Computed values

* Sr2ON2 [I4_1/amd]: hybrid DFT (HSE06) calculated smallest direct gap 1.51 eV, mass density 4.49 g/cm3, energy relative to competing phases 42 meV per atom
* ScFe3O6 [Pna2_1]: r²SCAN+U calculated band gap 2.43 eV